Within r²SCAN ΔSCF, a Hf atom (bonded to 5 O at 2.02 to 2.19 Å and 2 Pt at 2.63 to 3.39 Å; 2.3 Å into the amorphous HfO2 from the electrode's outer plane) in a stack of amorphous HfO2 between Pt(111) electrodes (remark: atoms' shifts narrowly missed their lab check; one small model of the interface; the stack has a lower, rebuilt form; the shift's zero is unsure by a few tenths of an eV; the frozen core made Hf's shifts 21% too large in test molecules) is found to have a ΔE$_{B}$(Hf 4f) relative to the a-HfO$_{2}$ average taken 3–5.5 Å from the metal electrode of -0.54 eV.

A Hf atom (bonded to 7 O at 2.04 to 2.28 Å; 2.5 Å from the defect's centre; 1.4 Å into the orthorhombic Hf0.5Zr0.5O2 from the interface) at an O vacancy (charge 0; 0.7 Å into the amorphous SiO2 from the interface) in a stack of Hf$_{0.5}$Zr$_{0.5}$O$_{2}$ (orthorhombic, (100) orientation) on SiO$_{2}$ (amorphous) was studied in r²SCAN ΔSCF on HSE06 geometries (remark: atoms' shifts narrowly missed their lab check; one small model of the interface; the alloy is an ordered stand-in; atoms move off their sites; the frozen core made Hf's shifts 21% too large in test molecules), where its XPS binding-energy shift of Hf 4f from the same atom's defect-free value equals -0.20 eV.

Within r²SCAN ΔSCF on HSE06 geometries, a Hf atom (bonded to 6 O at 1.93 to 2.31 Å; 7.0 Å into the amorphous HfSiO4 from the interface) in a stack of HfSiO$_{4}$/Si(001) (remark: atoms' shifts narrowly missed their lab check; one small model of the interface; a final state kept from drawing electrons into an empty level; the frozen core made Hf's shifts 21% too large in test molecules) is found to have a Hf 4f binding energy shift relative to the average inside the amorphous HfSiO$_{4}$ of -0.61 eV.

Within r²SCAN ΔSCF, a Hf atom (bonded to 5 O at 2.05 to 2.15 Å and 1 F at 2.17 Å; bonded to the added F; 3.0 Å into the orthorhombic Hf0.5Zr0.5O2 from the electrode's outer plane that the polarization points towards) at F on O's site (2.0 Å into the orthorhombic Hf0.5Zr0.5O2 from the electrode's outer plane that the polarization points towards) in a stack of TiN(111)/o-Hf$_{0.5}$Zr$_{0.5}$O$_{2}$/TiN(111) heterostructure with extra O at an areal density of 5.6 nm⁻² (remark: atoms' shifts narrowly missed their lab check; one small model of the interface; the oxide has a head-to-head domain wall; without the defect, a final state screened by an electron from the metal, up to 1 eV under the poorly screened one; a final state screened by an electron from the metal, up to 1 eV under the poorly screened one; the frozen core made Hf's shifts 21% too large in test molecules) is found to have a XPS binding-energy shift of Hf 4f from the same atom's defect-free value of -0.41 eV.

A Hf atom (bonded to 6 O at 1.97 to 2.15 Å; 4.0 Å into the amorphous HfO2 from the interface) in a stack of amorphous HfO2 on amorphous SiO2 (model 2) was studied in HSE06 ΔSCF (remark: atoms' shifts narrowly missed their lab check; one small model of the interface; the frozen core made Hf's shifts 21% too large in test molecules), where its Hf 4f binding energy shift relative to the average inside the amorphous HfO$_{2}$ equals -0.34 eV.

Within PBEsol ΔSCF on r²SCAN geometries, a Hf atom (bonded to 6 O at 2.02 to 2.22 Å and 1 N at 2.59 Å; bonded to the added O; 2.6 Å into the monoclinic HfO2(010) from the electrode's outer plane) at interstitial O (2.1 Å into the monoclinic HfO2(010) from the electrode's outer plane) in a stack of HfO$_{2}$ (monoclinic, (010) orientation) between TiN(001) electrode layers (remark: atoms' shifts narrowly missed their lab check; one small model of the interface; the stack has a lower, rebuilt form; includes a wider rearrangement of the stack; atoms move off their sites; without the defect, a final state screened by an electron from the metal, up to 1 eV under the poorly screened one; a final state screened by an electron from the metal, up to 1 eV under the poorly screened one; the frozen core made Hf's shifts 21% too large in test molecules) is found to have a XPS binding-energy shift of Hf 4f from the same atom's defect-free value of 0.12 eV, an initial-state contribution to the Hf 4f core-level shift relative to the same atom without the defect of -0.02 eV and a core-hole screening contribution to the Hf 4f shift with respect to the same atom in the absence of the defect of 0.14 eV.

A Hf atom (bonded to 6 O at 2.03 to 2.15 Å; 6.0 Å into the amorphous HfO2 from the interface) in a stack of monolayer WSe$_{2}$ capped with amorphous HfO$_{2}$ was studied in HSE06 ΔSCF on HSE06+D3(BJ) geometries (remark: atoms' shifts narrowly missed their lab check; one small model of the interface; the frozen core made Hf's shifts 21% too large in test molecules), where its Hf 4f binding energy shift relative to the average inside the amorphous HfO$_{2}$ equals -0.01 eV.

Within r²SCAN ΔSCF on HSE06 geometries, a Hf atom (bonded to 6 O at 2.02 to 2.54 Å; 2.1 Å from the defect's centre; 4.7 Å into the amorphous HfO2 from the interface) at an O vacancy (charge +1; spin moment 1 μB; 3.1 Å into the amorphous HfO2 from the interface) in a stack of amorphous Al$_{2}$O$_{3}$ capped with amorphous HfO$_{2}$ (remark: atoms' shifts narrowly missed their lab check; one small model of the interface; the mean of any spin-split line; includes a move of the unpaired electrons, which photoemission may not show; the frozen core made Hf's shifts 21% too large in test molecules) is found to have a Hf 4f XPS peak shift toward higher binding energy from the average position inside the amorphous HfO$_{2}$ before the defect is introduced of 0.19 eV.

Within r²SCAN ΔSCF, the ($\mathrm{Al_{Hf}}$–$\mathrm{F_{O}}$) defect complex in monoclinic HfO$_{2}$ (charge 0, on the O site with 3 Hf at 2.04 to 2.14 Å, atom: Hf with 6 O at 2.03 to 2.22 Å and 1 F at 2.16 Å, 2.2 Å from the defect) (remark: such values missed their lab check, which had only other elements; the frozen core may make Hf's shifts 10 to 20% too large) is found to have a Hf 4f core-level binding energy shift from the defect-free crystal of 0.32 eV, a Hf 4f initial-state CLS vs. defect-free bulk of 0.29 eV and a final-state contribution to the Hf 4f core-level shift relative to the perfect crystal of 0.03 eV.

Within PBEsol ΔSCF on HSE06 geometries, a Hf atom (bonded to 7 O at 2.04 to 2.63 Å; 3.1 Å into the amorphous HfO2 from the interface) in a stack of amorphous InGaZn$_{4}$O$_{7}$ capped with amorphous HfO$_{2}$ (remark: atoms' shifts narrowly missed their lab check; one small model of the interface; the frozen core made Hf's shifts 21% too large in test molecules) is found to have a Hf 4f binding energy shift relative to the average inside the amorphous HfO$_{2}$ of -0.15 eV, an initial-state Hf 4f CLS (vs. a-HfO$_{2}$ interior average) of -0.13 eV and a ΔBE(Hf 4f) from final-state screening (vs. a-HfO$_{2}$ interior average) of -0.02 eV.

A Hf atom (bonded to 5 O at 1.93 to 2.11 Å; 4.5 Å from the defect's centre; 1.5 Å into the amorphous HfO2 from the interface) at an O vacancy with added H (charge +1; 0.4 Å into the amorphous HfO2 from the interface) in a stack of amorphous HfO2 on amorphous In3GaZn2O8 was studied in HSE06 ΔSCF (remark: atoms' shifts narrowly missed their lab check; one small model of the interface; atoms move off their sites; the passivant doesn't stay bonded at the defect; the frozen core made Hf's shifts 21% too large in test molecules), where its XPS binding-energy shift of Hf 4f from the same atom's defect-free value equals 0.29 eV.

Within r²SCAN ΔSCF on HSE06 geometries, a Hf atom (bonded to 5 O at 1.99 to 2.25 Å and 1 N at 2.25 Å; bonded to the added N; 0.6 Å into the amorphous HfO2 from the interface) at an O vacancy with added NH (charge 0; 1.0 Å into the amorphous In2O3 from the interface) in a stack of amorphous In$_{2}$O$_{3}$ capped with amorphous HfO$_{2}$ (remark: atoms' shifts narrowly missed their lab check; one small model of the interface; the frozen core made Hf's shifts 21% too large in test molecules) is found to have a XPS binding-energy shift of Hf 4f from the same atom's defect-free value of 0.00 eV.

A Hf atom (bonded to 7 O at 2.09 to 2.32 Å; 5.5 Å into the amorphous HfO2 from the interface) in a stack of monolayer MoS$_{2}$ capped with amorphous HfO$_{2}$ was studied in PBEsol ΔSCF on HSE06+D3(BJ) geometries (remark: atoms' shifts narrowly missed their lab check; one small model of the interface; the frozen core made Hf's shifts 21% too large in test molecules), where its Hf 4f binding energy shift relative to the average inside the amorphous HfO$_{2}$ equals 0.30 eV, its initial-state Hf 4f CLS (vs. a-HfO$_{2}$ interior average) equals 0.34 eV and its ΔBE(Hf 4f) from final-state screening (vs. a-HfO$_{2}$ interior average) equals -0.04 eV.

Within HSE06 ΔSCF on r²SCAN geometries, F on O's site in HfZrO4 (space group Pc) (polar orthorhombic phase, Hf and Zr in alternate (001) planes, charge +1, on the O site with 2 Hf at 2.04 to 2.13 Å and 1 Zr at 2.17 Å, atom: Hf with 6 O at 2.09 to 2.21 Å and 1 F at 2.14 Å, 2.1 Å from the defect) (remark: such values missed their lab check, which had only other elements; the frozen core may make Hf's shifts 10 to 20% too large) is found to have a Hf 4f core-level binding energy shift from the defect-free crystal of 0.45 eV.

A Hf atom (bonded to 5 O at 2.01 to 2.28 Å and 1 N at 2.25 Å; 1.1 Å into the amorphous HfO2 from the interface at the N face (000-1) of GaN) in a stack of (0001) GaN capped with HfO$_{2}$ was studied in PBEsol ΔSCF on HSE06 geometries (remark: atoms' shifts narrowly missed their lab check; one small model of the interface; the frozen core made Hf's shifts 21% too large in test molecules), where its Hf 4f binding energy shift relative to the average inside the amorphous HfO$_{2}$ equals -0.19 eV, its initial-state Hf 4f CLS (vs. a-HfO$_{2}$ interior average) equals -0.09 eV and its ΔBE(Hf 4f) from final-state screening (vs. a-HfO$_{2}$ interior average) equals -0.10 eV.

A Hf atom (bonded to 8 O at 2.00 to 2.73 Å; 2.8 Å from the defect's centre; 2.9 Å into the amorphous HfO2 from the interface) at interstitial H (charge +1; 2.2 Å into the amorphous HfO2 from the interface) in a stack of HfO2 on Si(001) was studied in r²SCAN ΔSCF on HSE06 geometries (remark: atoms' shifts narrowly missed their lab check; one small model of the interface; a final state kept from drawing electrons into an empty level; the frozen core made Hf's shifts 21% too large in test molecules), where its Hf 4f XPS peak shift toward higher binding energy from the average position inside the amorphous HfO$_{2}$ before the defect is introduced equals 0.55 eV.

A Hf atom (bonded to 5 O at 1.96 to 2.12 Å; 2.9 Å from the defect's centre; 2.2 Å into the amorphous HfO2 from the interface) at an O vacancy with added H (charge +3; 0.2 Å into the amorphous InGaZnO4 from the interface) in a stack of amorphous InGaZnO$_{4}$ capped with amorphous HfO$_{2}$ was studied in HSE06 ΔSCF (remark: atoms' shifts narrowly missed their lab check; one small model of the interface; includes a wider rearrangement of the stack; atoms move off their sites; the passivant doesn't stay bonded at the defect; the frozen core made Hf's shifts 21% too large in test molecules), where its XPS binding-energy shift of Hf 4f from the same atom's defect-free value equals 0.20 eV.

Within r²SCAN ΔSCF, a Hf atom (bonded to 6 O at 2.00 to 2.25 Å; bonded to the added O; 2.9 Å into the amorphous HfO2 from the electrode's outer plane) at interstitial O (2.0 Å into the amorphous HfO2 from the electrode's outer plane) in a stack of amorphous HfO2 and amorphous SiO2 between TiN(001) electrodes with 1.7 more O per nm² (remark: atoms' shifts narrowly missed their lab check; one small model of the interface; includes a wider rearrangement of the stack; atoms move off their sites; without the defect, a final state screened by an electron from the metal, up to 1 eV under the poorly screened one; a final state screened by an electron from the metal, up to 1 eV under the poorly screened one; the frozen core made Hf's shifts 21% too large in test molecules) is found to have a XPS binding-energy shift of Hf 4f from the same atom's defect-free value of 0.12 eV.

The ($\mathrm{Hf_{In}}$–$\mathrm{V_{Zn}}$) defect complex in InGaZnO$_{4}$ (space group P2/m, monoclinic) (Ga and Zn ordered in rows, charge -1, on the In site with 6 O at 2.17 to 2.23 Å, atom: Hf with 7 O at 1.99 to 2.43 Å, part of the defect) was studied in r²SCAN ΔSCF (remark: such values missed their lab check, which had only other elements; the frozen core may make Hf's shifts 10 to 20% too large), where its Hf 4f core-level binding energy shift relative to substitutional Hf on the Ga site in charge state +1 equals -0.58 eV, its initial-state contribution to the Hf 4f core-level shift relative to substitutional Hf on the Ga site in charge state +1 equals -0.51 eV and its final-state relaxation contribution to the Hf 4f BE shift (reference: Hf on the Ga sublattice at charge +1) equals -0.07 eV.

A Hf atom (bonded to 5 O at 1.94 to 2.11 Å; 2.0 Å into the amorphous HfO2 from the interface) in a stack of HfO$_{2}$/InAs(001) stack (In-terminated substrate) was studied in r²SCAN ΔSCF on HSE06 geometries (remark: atoms' shifts narrowly missed their lab check; one small model of the interface; the frozen core made Hf's shifts 21% too large in test molecules), where its Hf 4f binding energy shift relative to the average inside the amorphous HfO$_{2}$ equals -0.48 eV.

A Hf atom (bonded to 6 O at 2.01 to 2.25 Å; 1.8 Å into the amorphous HfO2 from the interface) in a stack of HfO$_{2}$/InP(001) stack (In-terminated substrate) was studied in PBEsol ΔSCF on HSE06 geometries (remark: atoms' shifts narrowly missed their lab check; one small model of the interface; the frozen core made Hf's shifts 21% too large in test molecules), where its Hf 4f binding energy shift relative to the average inside the amorphous HfO$_{2}$ equals 0.01 eV, its initial-state Hf 4f CLS (vs. a-HfO$_{2}$ interior average) equals 0.08 eV and its ΔBE(Hf 4f) from final-state screening (vs. a-HfO$_{2}$ interior average) equals -0.07 eV.

A Hf atom (bonded to 5 O at 2.02 to 2.13 Å and 1 N at 2.13 Å; bonded to the added N; 2.9 Å into the monoclinic HfO2(010) from the electrode's outer plane) at N on O's site (1.7 Å into the monoclinic HfO2(010) from the electrode's outer plane) in a stack of W(110)/m-HfO$_{2}$(010)/W(110) stack with 5.6 extra O atoms per nm² was studied in LAK ΔSCF on r²SCAN geometries (remark: atoms' shifts narrowly missed their lab check; one small model of the interface; without the defect, a final state screened by an electron from the metal, up to 1 eV under the poorly screened one; the frozen core made Hf's shifts 21% too large in test molecules), where its XPS binding-energy shift of Hf 4f from the same atom's defect-free value equals -0.37 eV.